{"formula": "RhIn2", "case": "(10-10) film, about 13 Å thick", "xc": "r2SCAN", "DOS near EF (about ±0.2 eV) [states/eV per atom]": 0.450}
{"formula": "Fe₃Mn₅", "sg": "Cmmm, #65", "case": "V_Fe× (next to 4 Fe and 8 Mn), supercell of 32 atoms", "xc": "HSE06", "remark": "doubtful: the result may owe much to the strain of another method's geometry", "net spin magnetic moment per cell [Bohr magnetons]": 107.3, "maximum site-projected spin moment [Bohr magnetons]": 3.852}
{"formula": "PbLi₂GeS₂Se₂", "sg": "P2, #3", "xc": "r2SCAN", "volume per atom [Å3/atom]": 22.5}
{"formula": "In₃CuAu₂Y₂Ca", "sg": "Cm, #8", "case": "Pd_Au, 1 in every 6 substituted", "xc": "r²SCAN+SOC", "DOS near EF (about ±0.4 eV) [states/eV per atom]": 0.451}
{"formula": "Sc2Te3", "sg": "R-3", "case": "(11-20) surface, 3.5 Å film", "xc": "r²SCAN+SOC", "remark": "doubtful: it includes the strain energy of another functional's geometry", "surface formation energy [J m-2]": 0.63}
{"formula": "Zr2Si", "sg": "P-62m", "case": "(10-10) surface, 19.0 Å film", "xc": "r²SCAN+SOC", "remark": "doubtful: it includes the strain energy of another functional's geometry", "surface formation energy [J m-2]": 2.03}
{"formula": "ScTi2PtN", "sg": "I4/mcm", "case": "(100) surface, 11.4 Å film", "xc": "optB88-vdW", "work function [eV]": 3.14}
{"formula": "spinel Ti₂MgO₄", "case": "Mn_Ti, 25% Mn doping", "xc": "HSE06", "net spin magnetic moment per cell [Bohr magnetons]": 7, "maximum site-projected spin moment [Bohr magnetons]": 4.529}
{"formula": "Co5Si3", "sg": "P63/mcm", "case": "Al substituting for Co (8-fold site), 1 in 20", "xc": "r²SCAN+rVV10", "remark": "doubtful: it includes the strain energy of another functional's geometry", "substitution energy E_sub [eV]": 0.54}
{"formula": "BeSrAsH", "sg": "P3m1, #156", "case": "(11-20) facet, film 7.9 angstroms in thickness", "xc": "PBEsol+D3(BJ)", "calculated energy band gap [eV]": 1.31}
{"formula": "Pd₇Ru", "sg": "Fm-3m, #225", "case": "Mo_Ru, 1 in every 4 substituted", "xc": "LDA", "remark": "doubtful: it includes the strain energy of another functional's geometry", "substitution energy E_sub [eV]": -0.97}
{"formula": "SnInZn₂Ba", "sg": "P4/nmm, #129", "case": "(100) facet, film 7.0 angstroms in thickness", "xc": "HSE06", "DOS near EF (about ±0.2 eV) [states/eV per atom]": 0.378}
{"formula": "ordered In₀.₂Ga₀.₈Sb", "sg": "Imm2, #44", "xc": "PBEsol", "volume per atom [Å3/atom]": 29.7}
{"formula": "BaPdInGa", "sg": "R3m", "case": "(11-20) surface, 8.9 Å film", "xc": "r2SCAN", "avg. NN distance rNN [Å]": 2.780, "film thickness measured between the outermost atomic centers [Å]": 7.442, "shortest interatomic contact [Å]": 2.527}
{"formula": "W₃TaS₂Se₆", "sg": "Pm, #6", "case": "Sb_Se (site 5 of 6), 1 in every 12 substituted", "xc": "GFN1-xTB (tight binding)", "DOS near EF (about ±0.4 eV) [states/eV per atom]": 0.475}
{"formula": "Al₂CuAgS₄", "sg": "I-42m, #121", "case": "(100) facet, film 8.0 angstroms in thickness", "xc": "r2SCAN", "E_vac − E_VBM [eV]": 6.02}